Calculations on a neutral S-on-P antisite in a sheet of AlPSiS (48-atom cell) with r²SCAN (remark: doubtful: the cell's symmetry or starting geometry may have kept it from a lower structure) yield a conduction band minimum below the vacuum level of 4.43 eV. With GGA-PBEsol, we obtain for a (11-20) film of AgInSe2 (about 9 Å thick (on the ordered crystal's own axes)) a conduction band minimum below the vacuum level of 4.77 eV. Calculations on the (010) surface of HfGeSi2O8 (Cmm2) (9.5 Å film) with GGA-PBEsol yield a conduction band minimum below the vacuum level of 4.71 eV. Calculations on the (100) face of KPbF2Br (Cmcm, no. 63) (8.9 Å thick film) with GGA-PBEsol yield a conduction band minimum below the vacuum level of 2.25 eV. Calculations on the (110) face of Ca2W2N5 (C2/m, no. 12) (14.0 Å thick film) with r2SCAN+SOC yield a conduction band minimum below the vacuum level of 1.66 eV. With GGA-PBEsol, we obtain for the (001) surface of TlTaF6 (Fm-3m) (9.4 Å film) a conduction band minimum below the vacuum level of 2.98 eV. Calculations on the (11-20) face of LiBa2AgP2 (P-6m2, no. 187) (11.1 Å thick film) with r2SCAN+D3(BJ)-ATM+SOC yield a conduction band minimum below the vacuum level of 2.45 eV. Calculations on the (100) face of Ca4BiTe2Br (I4/mmm, no. 139) (12.5 Å thick film) with HISS+SOC yield a conduction band minimum below the vacuum level of 2.38 eV. With LDA+U+SOC, we obtain for the (0001) face of 1T-Li2NiO2 (9.9 Å thick film) a conduction band minimum below the vacuum level of 1.24 eV. Calculations on the (100) face of Sn2Si5 (C2/m, no. 12) (H-terminated 16.4 Å slab) with DFT-LDA yield a conduction band minimum below the vacuum level of 4.23 eV. Calculations on the (100) surface of BaMgO2 (P4/nmm) (7.8 Å film) with r²SCAN yield a conduction band minimum below the vacuum level of 0.94 eV. With r2SCAN+D3(BJ), we obtain for the (11-20) face of Cd2ZnS2Te (P3m1, no. 156) (6.2 Å thick film) a conduction band minimum below the vacuum level of 3.76 eV. Calculations on the (100) face of ordered Cd0.6Zn0.4Se0.2Te0.8 (Imm2, no. 44) (8.8 Å thick film) with MS0 yield a conduction band minimum below the vacuum level of 3.72 eV. With r²SCAN, we obtain for the (11-20) surface of ZnSiO3 (R3m) (11.0 Å film) a conduction band minimum below the vacuum level of 3.80 eV. With rVV10, we obtain for a two-dimensional (2D) nanosheet of CuTeSeCl (P2_1/c, no. 14) (2-layer) a conduction band minimum below the vacuum level of 4.68 eV. Calculations on a slab cut parallel to the (11-20) plane of Cs2KI3 (thickness ≈ 10 Å, indexed as {110} in the underlying cubic cell) with r²SCAN yield a conduction band minimum below the vacuum level of 1.27 eV.